First-principles data

Q: What does rev-vdW-DF2 give for adsorbed CCHCH(C)O on Ru(0001)?
A: The total net Bader charge summed over the adsorbate atoms is -1.38 e, the Δφ on adsorption at 1.02 nm² per adsorbate is -0.44 eV and the wavenumber of the stiffest harmonic adsorbate mode is 3065 cm^-1.

Q: What does r2SCAN+rVV10 give for NH2 adsorbed on chlorinated rutile TiO2(110), with 2.6 terminal Cl and 2.6 bridging Cl per nm² (coverage 0.87 per nm², intact)?
A: The q$_{ads}$ (Bader, net) is 0.00 e, the adsorbate-induced shift of the vacuum level is -0.32 eV and the absolute net spin population of the adsorbate from Hirshfeld analysis is 0.78 μ_B.

Q: What does r2SCAN+rVV10 give for Co(acac)3 adsorbed on α-cristobalite SiO2(101) with 4.9 single silanols per nm² (molecular adsorbate, areal density 0.61 nm⁻²)?
A: The q$_{ads}$ (Bader, net) is 0.08 e and the adsorbate-induced shift of the vacuum level is -0.90 eV.

Q: What does rev-vdW-DF2 give for atomic iridium on the Ir(111) surface precovered with iodine at 3.9 atoms/nm² (1.03 nm² of surface per periodic cell)?
A: The total net Bader charge summed over the adsorbate atoms is -0.07 e, the adsorption-induced work function change is 0.30 eV and the wavenumber of the stiffest harmonic adsorbate mode is 134 cm^-1.

Task: estimate the rev-vdW-DF2 result for SiH$_2$I adsorbed on the Si-terminated Mo$_3$Si(110) surface (remark: some starts fell apart, so it may be short-lived).
Answer: total net Bader charge summed over the adsorbate atoms -0.22 e, Δφ on adsorption at 1.35 nm² per adsorbate 0.13 eV and wavenumber of the stiffest harmonic adsorbate mode 2088 cm^-1

Task: estimate the r2SCAN+rVV10 result for Si(OEt)4 adsorbed on 4H-SiC(0001), with one OH on each top Si atom (molecular adsorbate, areal density 0.56 nm⁻²) (remark: an idealized termination).
Answer: q$_{ads}$ (Bader, net) 0.04 e and adsorbate-induced shift of the vacuum level -0.56 eV

Q: What does rev-vdW-DF2 give for Rh(CH$_2$CHCH$_2$)$_3$ adsorbed on H-precovered Rh(111) with 12.7 H atoms per nm² (1.57 nm² of surface per periodic cell)?
A: The total net Bader charge summed over the adsorbate atoms is 0.31 e, the adsorption-induced work function change is -1.59 eV and the wavenumber of the stiffest harmonic adsorbate mode is 3143 cm^-1.

Task: estimate the r2SCAN+rVV10 result for H$_2$S on Si(111) whose top Si atoms each carry one OH (molecular adsorbate, areal density 0.87 nm⁻²) (remark: an idealized termination).
Answer: q$_{ads}$ (Bader, net) 0.03 e and adsorbate-induced shift of the vacuum level 0.28 eV

Task: estimate the rev-vdW-DF2 result for CH3C(CH2)N adsorbed on W(110).
Answer: total net Bader charge summed over the adsorbate atoms -1.28 e, Δφ on adsorption at 1.14 nm² per adsorbate -0.54 eV and wavenumber of the stiffest harmonic adsorbate mode 3027 cm^-1

Task: estimate the r2SCAN+rVV10 result for atomic F adsorbed on hydroxylated bixbyite In2O3(111), with 3.4 bridging OH per nm² (coverage 0.56 per nm²) (remark: the gap nearly closes, so it's sensitive to the cell and method).
Answer: q$_{ads}$ (Bader, net) -0.78 e, adsorbate-induced shift of the vacuum level 0.48 eV and absolute net spin population of the adsorbate from Hirshfeld analysis 0.00 μ_B

Q: What does rev-vdW-DF2 give for adsorbed CF$_2$C(O)CHC(CF$_3$)(O)O on Cu(111)?
A: The total net Bader charge summed over the adsorbate atoms is -1.92 e, the Δφ on adsorption at 1.41 nm² per adsorbate is 0.75 eV and the wavenumber of the stiffest harmonic adsorbate mode is 3068 cm^-1.

Q: What does r2SCAN+rVV10 give for HfCl4 adsorbed on hydroxylated α-Al2O3(0001), with 5.1 terminal OH and 5.1 bridging OH per nm² (coverage 0.73 per nm², intact) (remark: a bond of the surface opens)?
A: The q$_{ads}$ (Bader, net) is -0.07 e and the adsorbate-induced shift of the vacuum level is 0.11 eV.